Compound & Symmetry & Theory & Strongest infrared line wavenumber [cm-1] & Highest infrared intensity among the vibrational modes [km/mol] & Total infrared absorption intensity [km/mol] & Highest infrared-active longitudinal optical mode frequency [cm-1] \\
\hline
shortite Na$_2$Ca$_2$(CO$_3$)$_3$ & - & r²SCAN & 1493 & 2893 & 10022 & 1598 \\
Ag$_2$GeF$_6$ & P2$_1$/c & r²SCAN & 574 & 233 & 1679 & 628 \\
PbCrO4 & P21/c & r²SCAN & 847 & 1175 & 4564 & 986 \\
Nd$_2$Co(SO$_4$)$_2$(TeO$_3$)$_2$ & P$\bar{1}$ & r²SCAN+U and HSE06 & 1167 & 2295 & 14394 & 1228 \\
K$_2$P$_2$O$_5$F$_2$ & C2/c & r²SCAN & 1271 & 1212 & 4244 & 1336 \\
HfZrO$_4$ & Cmmm & r²SCAN & 271 & 3033 & 8395 & 742 \\
YAlO$_3$ & R$\bar{3}$c & r²SCAN & 463 & 1893 & 4335 & 790 \\
La$_2$Hf$_2$O$_7$ & P2$_1$ & r²SCAN & 251 & 847 & 11786 & 782 \\
MgZn$_2$WN$_4$ & I$\bar{4}$2m & r²SCAN & 720 & 3303 & 8048 & 839 \\
CdBeS$_2$ & Pna2$_1$ & r²SCAN & 509 & 393 & 1882 & 589 \\
MnCr$_2$TiO$_6$ & R3 & r²SCAN+U and HSE06 & 457 & 2637 & 10212 & 747 \\
Ba$_3$In$_2$O$_5$F$_2$ & I4/mmm & r²SCAN & 252 & 2107 & 6468 & 705 \\
α-Ni$_2$P$_2$O$_7$ & - & r²SCAN+U and HSE06 & 1048 & 1646 & 8141 & 1248 \\
SrZnHf$_2$N$_4$ & Cmcm & r²SCAN & 198 & 2169 & 13408 & 788 \\
CdZnSe$_2$ & P3m1 & r²SCAN+rVV10 and r²SCAN & 182 & 298 & 650 & 240 \\
Ag$_2$CdSiTe$_3$S & Cm & r²SCAN+rVV10 and r²SCAN & 462 & 605 & 1734 & 481 \\